Simulation summary

Task: estimate the DFT-r2SCAN result for tetragonal V4MnFe3(112) (space group No. 123).
Answer: specific surface energy 2.83 J/m^2

Q: What does DFT-r2SCAN give for hexagonal NaSrP(11-22) (space group No. 189) (remark: perhaps lowered by a distortion)?
A: The specific surface energy is 0.77 J/m^2.

Q: What does DFT-r2SCAN give for cubic Bi3Ni3O11(111) (space group No. 201)?
A: The specific surface energy is 0.97 J/m^2.

Q: What does DFT-r2SCAN give for tetragonal Cu2TaIr3S8(100) (space group No. 121)?
A: The specific surface energy is 0.90 J/m^2.

Q: What does DFT-r2SCAN give for orthorhombic LaMn2B6(121) (space group No. 71)?
A: The specific surface energy is 2.16 J/m^2.

Q: What does DFT-r2SCAN give for tetragonal Cs4Sb2IBrCl10(201) (space group No. 99) (remark: may be polar)?
A: The specific surface energy is 0.11 J/m^2.

Task: estimate the DFT-r2SCAN result for the (114) surface of Ti2MoFe6 (space group I41/amd).
Answer: specific surface energy 2.71 J/m^2

Task: estimate the r2SCAN+U result for monoclinic NaFe4In2SbO12(102) (space group No. 14).
Answer: specific surface energy 1.23 J/m^2

Q: What does DFT-r2SCAN give for rhombohedral Ca3TbAlTi3O12(10-11) (space group No. 146)?
A: The specific surface energy is 1.08 J/m^2.

Task: estimate the r2SCAN+U result for orthorhombic NiFe2O4(120) (space group No. 74).
Answer: specific surface energy 1.29 J/m^2

Task: estimate the DFT-r2SCAN result for monoclinic Y5Ni2(312) (space group No. 15) (non-spin-polarized).
Answer: specific surface energy 1.14 J/m^2

Task: estimate the DFT-r2SCAN result for the (11-20) surface of Cu3TaSe3S (space group R3m).
Answer: specific surface energy 0.60 J/m^2

Task: estimate the r2SCAN+rVV10 result for the (01-12) surface of CsZr3F13 (space group R-3m).
Answer: specific surface energy 0.44 J/m^2

Task: estimate the r2SCAN+rVV10 result for tetragonal Tl2SeS(100) (space group No. 127).
Answer: specific surface energy 0.34 J/m^2

Q: What does r2SCAN+rVV10 give for the (021) surface of KV3Te3 (space group P-1)?
A: The specific surface energy is 0.32 J/m^2.

Q: What does DFT-r2SCAN give for the (111) surface of Ti6VO12 (space group P1)?
A: The specific surface energy is 0.96 J/m^2.

Q: What does DFT-r2SCAN give for the (112) surface of NiPd5P (space group P4/mmm)?
A: The specific surface energy is 1.38 J/m^2.

Q: What does r2SCAN+rVV10 give for cubic Ag3CuTeSe(110) (space group No. 199) (remark: perhaps lowered by a distortion)?
A: The specific surface energy is 0.50 J/m^2.

Task: estimate the DFT-PBEsol result for tetragonal Co2NbSn(301) (space group No. 139).
Answer: specific surface energy 1.86 J/m^2

Task: estimate the r2SCAN+rVV10 result for orthorhombic GaSe(111) (space group No. 61).
Answer: specific surface energy 0.56 J/m^2

Q: What does DFT-r2SCAN give for hexagonal SrCO3(10-11) (space group No. 194)?
A: The specific surface energy is 0.33 J/m^2.

Q: What does DFT-r2SCAN give for the (111) surface of Mg2TiNbO5N (space group Pbca)?
A: The specific surface energy is 1.00 J/m^2.

Task: estimate the DFT-r2SCAN result for rhombohedral CuNiO3(11-26) (space group No. 148).
Answer: specific surface energy 1.43 J/m^2

Q: What does r2SCAN+rVV10 give for cubic ZrOS(110) (space group No. 198)?
A: The specific surface energy is 1.16 J/m^2.

Q: What does DFT-PBEsol give for cubic Co20Al3B6(111) (space group No. 225)?
A: The specific surface energy is 2.70 J/m^2.

Q: What does DFT-r2SCAN give for rhombohedral CaFe2O4(10-14) (space group No. 166)?
A: The specific surface energy is 1.00 J/m^2.

Q: What does DFT-r2SCAN give for tetragonal Co2Si(211) (space group No. 140)?
A: The specific surface energy is 2.13 J/m^2.

Task: estimate the DFT-r2SCAN result for orthorhombic MoReOs8(051) (space group No. 38).
Answer: specific surface energy 3.47 J/m^2

Q: What does r2SCAN+rVV10 give for orthorhombic SbC2N2F5(010) (space group No. 63)?
A: The specific surface energy is 0.13 J/m^2.

Q: What does r2SCAN+rVV10 give for monoclinic Fr4Sr3CaBi4(10-1) (space group No. 6)?
A: The specific surface energy is 0.36 J/m^2.

Q: What does DFT-r2SCAN give for trigonal Cs3BI6(01-12) (space group No. 143) (remark: perhaps lowered by a distortion)?
A: The specific surface energy is 0.09 J/m^2.

Task: estimate the DFT-r2SCAN result for tetragonal Fe2MnGe(110) (space group No. 123).
Answer: specific surface energy 1.97 J/m^2